Simulation summary

Compound	Symmetry	Case	Theory	Remark	A_dip(¹⁸¹Ta) (A∥ = A_iso + 2A_dip) [MHz]
HfZrO4	Pc	Ta on Hf's site, polar orthorhombic phase, Hf and Zr in alternate (001) planes, charge -1, spin 1, about C1 symmetry, nucleus: Ta with 7 O at 2.11 to 2.30 Å, part of the defect and with the most spin	PBEsol on HSE06 geometries	transition-metal guests' couplings missed their lab check; the orbital term is left out, and may be large; the isotropic part lacks core polarization	13.8
m-ZrO2	-	Mg-Ta pair (Mg_Zr–Ta_Zr), charge -2, spin 1/2, about C1 symmetry, nucleus: Ta with 7 O at 2.00 to 2.25 Å, part of the defect and with the most spin	HSE06 hybrid DFT	transition-metal guests' couplings missed their lab check; the orbital term is left out, and may be large; the isotropic part lacks core polarization; in a test radical the isotropic part was over 25% off the all-electron value	-63.6
rutile SnO2	P42/mnm	Ta on Sn's site next to Zn on Sn's site, charge 0, spin 1/2, about Cs symmetry, nucleus: Ta with 6 O at 1.86 to 2.09 Å, part of the defect, 4.92 Å from the atom with the most spin	DD-PBE0 on HSE06 geometries	transition-metal guests' couplings missed their lab check; the isotropic part lacks core polarization	0.08
monoclinic HfO2	-	Sr-Ta pair (Sr_Hf–Ta_Hf), charge -2, spin 1/2, about C1 symmetry, nucleus: Ta with 7 O at 1.94 to 2.29 Å, part of the defect and with the most spin	PBEsol on HSE06 geometries	transition-metal guests' couplings missed their lab check; the orbital term is left out, and may be large; the isotropic part lacks core polarization	-60.7
α-Al2O3	No. 167	Ta incorporated on the Al sublattice, charge -3, spin 1/2, about C1 symmetry, nucleus: Ta with 6 O at 2.10 to 2.24 Å, part of the defect and with the most spin	r2SCAN on HSE06 geometries	transition-metal guests' couplings missed their lab check; this charge is never the stable one; the orbital term is left out, and may be large; the isotropic part lacks core polarization; in a test radical the isotropic part was over 25% off the all-electron value	-44.0
zinc blende Si0.5Ge0.5	-	Ta incorporated on the Si sublattice, an ordered alloy, charge 0, spin 1/2, about D2d symmetry, nucleus: Ta with 4 Ge at 2.53 Å, part of the defect and with the most spin	HSE06 hybrid DFT	transition-metal guests' couplings missed their lab check; the orbital term is left out, and may be large; the isotropic part lacks core polarization; in a test radical the isotropic part was over 25% off the all-electron value	-47.1